DFT results

At the DFT (LDA) level, WHf2N3 in Immm, #71 (in the unit cell of Hf2CrN3) shows an electronic DOS in a window of about ±0.2 eV centered on the Fermi energy of 0.339 states/eV per atom.
At the AM05 level, Pd3Ti2 in C2/m, #12 shows an electronic DOS in a window of about ±0.2 eV centered on the Fermi energy of 1.046 states/eV per atom.
According to AM05, Mn2Fe3 in Fmmm (at 12 GPa) has an electronic DOS in a window of about ±0.2 eV centered on the Fermi energy of 1.329 states/eV per atom, a spin polarisation near the Fermi level of 41.08 % and a maximum local spin moment of 2.114 Bohr magnetons.
According to WC, Mo5Nb3 in P4/mmm has an electronic DOS in a window of about ±0.2 eV centered on the Fermi energy of 0.506 states/eV per atom.